Task: estimate the PBEsol result for CaAl2B2O7 (R32).
Answer: bulk modulus B0 103 GPa

Q: What does r²SCAN give for HfOZr (P3m1) (applied [0001]–[1-100] shear of +2.4%)?
A: The resistivity ρ at 300 K is 23.8 uOhm cm.

Task: estimate the PBEsol+D3 result for GaO (Immm).
Answer: atomic volume 13.5 Å³ per atom

Task: estimate the rVV10 result for ScBi3Se6 (R3m).
Answer: hole effective mass (harmonic mean over directions) 0.316 m₀

Q: What does HSE06+D3 give for BiSI (P3m1)?
A: The calculated band gap Eg is 2.53 eV.
Experimentally, BiSI (Pnma) has an optical gap of 1.58 eV (light polarised E perpendicular to c).

Task: estimate the SG4 result for Cu2CdGeSeTe3 (Cm) (+1.5% biaxial strain in the (001) plane, other dimensions held).
Answer: N(E) within ~0.2 eV of EF 0.056 states/eV per atom, elastic strain energy 4.174 meV/atom and average in-plane normal stress (+ tensile, − compressive) 1.714 GPa

Task: estimate the PBEsol result for BeCdS4Zn2 (R3m).
Answer: frequency of the lowest Γ-point optical mode (negative values denote imaginary frequencies) 42.04 cm-1, average high-frequency dielectric constant 6.019, long-wavelength refractive index n∞ averaged over polarisation directions 2.453 and signed birefringence (nε − nω) 0.054

Task: estimate the LAK result for ClCsLiO2 (Cm) (remark: doubtful: it includes the strain energy of another functional's geometry).
Answer: E_form -1.35 eV atom⁻¹